Computed values

Within DD-r2SCAN, copper replacing hafnium (CuHf) in hafnon (HfSiO$_{4}$) (spin magnetic moments of 1 and 0 μB in charge states -2 and -3, respectively) is found to have a triple acceptor level (-2/-3) above E$_{v}$ of 6.32 eV and a triple acceptor level (-2/-3) below E$_{c}$ of 2.27 eV.
An O atom (bonded to 2 Ga and 1 Zn; 2.91 Å from the defect) at an O vacancy (charge +2; the missing O was bonded to 3 Ga; nearest metals Ga at 1.7 Å, Ga at 1.9 Å, Ga at 2.5 Å, Ga at 3.3 Å and Zn at 3.3 Å) in amorphous Ga-Zn oxide (Ga:Zn = 2:1) was studied in LAK on r2SCAN geometries (remark: such values missed their lab check; a learned potential made the glass; includes a lasting rearrangement of the glass), where its oxygen-17 quadrupolar coupling C_Q equals 5.34 MHz.